Li2HCl (space group R-3m), (11-20) surface, 11.6 Å film / PW91 (remark: doubtful: it includes the strain energy of another functional's geometry) / surface energy σ: 0.21 J/m^2
K3SbS4 (space group I-43m), (001) surface, 7.7 Å film / GGA-PBEsol / surface energy σ: 0.25 J/m^2